4H-SiC, B_Si–V_C pair, 4H polytype, charge -1, C1 symmetry, atom: the defect's B, with 3 C as neighbours; r2SCAN; on-site force constant (stiffest axis, with all other atoms held): 23.1 eV/Å²; on-site force constant (middle axis, with all other atoms held): 21.9 eV/Å²; on-site force constant (softest axis, with all other atoms held): 14.7 eV/Å²
monoclinic HfO2, space group P21/c, doped with lutetium (12.5% of cation sites) and containing 3.12% compensating oxygen vacancies, stress-free, one quasi-random Hf28Lu4O62 cell; HSE06 on r²SCAN+rVV10 geometries (remark: not checked against measurements); computed band gap (counting any defect levels): 5.2 eV